DFT results

## La₄Pd₂ThTe₈ (space group P2₁)
HSE06 results
calculated minimum direct band gap: 1.47 eV

## TbIrSe₃ (space group Pnma)
HSE06 results
remark: 4f levels left out
calculated minimum direct band gap: 1.28 eV
calculated E_gap with SO coupling: 1.23 eV

## LiAlSi₂O₃N₂ (space group P6₃/mmc)
r2SCAN results
calculated minimum direct band gap: 3.42 eV

## ordered SnTe₀.₂₅Se₀.₇₅ (space group Cmc2₁)
HSE06 results
calculated minimum direct band gap: 1.20 eV

## CsLa2CuSe4 (space group Cmcm)
HSE06 results
calculated minimum direct band gap: 1.95 eV
calculated E_gap with SO coupling: 1.86 eV
mass density: 5.36 g/cc
energy above the convex hull of competing phases: -18 meV/atom

## Os₃As₂S₄ (space group P2₁/c)
HSE06 results
calculated minimum direct band gap: 1.46 eV
calculated E_gap with SO coupling: 1.29 eV

## RbRhTe₂ (space group R3̄m)
r2SCAN results
calculated minimum direct band gap: 0.92 eV
calculated E_gap with SO coupling: 0.46 eV

## K₃B₆O₁₀Br (space group R3m)
HSE06 results
calculated minimum direct band gap: 6.65 eV
calculated E_gap with SO coupling: 6.52 eV